First-principles data

According to r2SCAN+rVV10, I-42d SiO2(110) on P42/mnm GeO2(100) has an interfacial work of separation of 1.25 J/m^2, a shortest film–substrate distance of 1.69 Å and an interface dipole of 0.10 eV.
According to r2SCAN+rVV10, Os(0001) bonded to B-terminated aluminium diboride-structured ZrB2(0001) has an interfacial work of separation of 5.49 J/m^2, an adhesion energy W_ad (capped at twice the metal's surface energy) of 5.49 J/m^2, an equilibrium contact angle of 59 ° and a separation between the metal and substrate slabs of 1.87 Å.
According to r2SCAN+rVV10, Pm-3m SrMg(110) on Fd-3m ZrMo2(110) has an interfacial work of separation of 2.14 J/m^2, a shortest film–substrate distance of 2.91 Å and a contact potential of -1.35 eV.
According to r²SCAN, 6H-SiC(000-1) contacted by MgY has an interfacial energy per unit area (γ_int) of 0.90 J/m^2.
According to HSE06 + spin-orbit coupling, AlAs0.5625Sb0.4375/In0.4375Al0.5625As on InP(001) has a barrier height for electrons going from AlAs0.5625Sb0.4375 to In0.4375Al0.5625As of -0.249 eV, a barrier height for holes going from AlAs0.5625Sb0.4375 to In0.4375Al0.5625As of 0.224 eV, a theoretical band gap of AlAs0.5625Sb0.4375 of 1.553 eV and a theoretical band gap of In0.4375Al0.5625As of 1.528 eV.
At the r2SCAN+rVV10 level, Fd-3m C(100) on I-42m Zr3GeO8(001) shows an interfacial work of separation of 3.06 J/m^2, a shortest film–substrate distance of 1.39 Å and an interface dipole of 0.87 eV.
At the r2SCAN+rVV10 with HSE06 band edges level, Pnma P2O5(100) on F-43m NbFeSb(110) shows a barrier height for holes going from P2O5 to NbFeSb of -6.07 eV and a barrier height for electrons going from NbFeSb to P2O5 of 0.28 eV.
At the r2SCAN with HSE06 band edges level, a crystalline Nb3HfN4 gate electrode on a-Al2O3, with 7 interfacial O atoms per nm² (remark: a learned potential made the glass; doubtful) shows a p-type barrier height of 2.845 eV.